Simulation summary

Task: estimate the HISS result for an AuNb₃(110) slab (space group P4/mmm, No. 123) (4.8 Å thin film) (remark: doubtful).
Answer: density of states N(E) averaged over approximately E_F ± 0.2 eV 0.824 states/eV per atom

Task: estimate the WC result for Co₄Fe₅Ge (space group C2/m, No. 12).
Answer: density of states N(E) averaged over approximately E_F ± 0.2 eV 0.583 states/eV per atom, near-E_F spin polarization -32.35 % and maximum site-projected spin moment 2.765 μB

Task: estimate the SG4 result for Au₅Pt₄ (space group I4/mmm, No. 139).
Answer: density of states N(E) averaged over approximately E_F ± 0.2 eV 0.780 states/eV per atom

Q: What does HSE06+D3(BJ) give for a sheet of HfNb2Te6 (space group C2/m) (1 layer)?
A: The density of states N(E) averaged over approximately E_F ± 0.2 eV is 0.478 states/eV per atom.

Task: estimate the r2SCAN result for a (11-20) film of BaNiF₆ (barium hexafluoronickelate(IV)) (approximately 11 Å thick, with Br on the outermost F sites).
Answer: density of states N(E) averaged over approximately E_F ± 0.2 eV 0.332 states/eV per atom, near-E_F spin polarization -27.51 % and maximum site-projected spin moment 1.803 μB

Task: estimate the HSE06 result for the (110) surface of Ca2PtAu (space group P4/mmm) (12.4 Å film) (remark: doubtful).
Answer: density of states N(E) averaged over approximately E_F ± 0.2 eV 0.338 states/eV per atom

Task: estimate the r²SCAN+rVV10 result for an YCaSeS(112̄0) slab (space group R3m, No. 160) (5.9 Å thin film).
Answer: density of states N(E) averaged over approximately E_F ± 0.2 eV 0.453 states/eV per atom

Task: estimate the PBEsol result for a Ca₄Sr₈Ba(100) slab (space group I4/m, No. 87) (22.1 Å thin film).
Answer: density of states N(E) averaged over approximately E_F ± 0.2 eV 1.344 states/eV per atom

Q: What does r2SCAN give for a (110) film of Mo₂Ti (approximately 11 Å thick, with Nb on the outermost Ti sites) (remark: doubtful)?
A: The density of states N(E) averaged over approximately E_F ± 0.2 eV is 0.723 states/eV per atom.

Task: estimate the PBEsol result for a Hf₃O(112̄0) slab (space group P6₃22, No. 182) (8.3 Å thin film).
Answer: density of states N(E) averaged over approximately E_F ± 0.2 eV 0.976 states/eV per atom

Task: estimate the EV93 result for a (100) film of In₃Zn₂ (slab thickness of about 11 Å).
Answer: density of states N(E) averaged over approximately E_F ± 0.2 eV 0.434 states/eV per atom

Q: What does HSE12s give for CaCo2BP (space group I4mm)?
A: The density of states N(E) averaged over approximately E_F ± 0.2 eV is 0.203 states/eV per atom.

Task: estimate the r2SCAN result for a Cu₂P(111) slab (space group Fm3̄m, No. 225) (12.5 Å thin film).
Answer: density of states N(E) averaged over approximately E_F ± 0.2 eV 0.429 states/eV per atom

Q: What does PBEsol give for PtIrBaO₆ (space group P312, No. 149)?
A: The density of states N(E) averaged over approximately E_F ± 0.2 eV is 0.705 states/eV per atom, the near-E_F spin polarization is 9.10 % and the maximum site-projected spin moment is 0.565 μB.

Q: What does PBEsol give for a Pt₂B(101̄1) slab (space group P6₃/mmc, No. 194) (9.8 Å thin film)?
A: The density of states N(E) averaged over approximately E_F ± 0.2 eV is 0.347 states/eV per atom.

Task: estimate the r2SCAN result for a (111) film of GaMg₃ (approximately 12 Å thick, with Y on the outermost Ga sites).
Answer: density of states N(E) averaged over approximately E_F ± 0.2 eV 0.629 states/eV per atom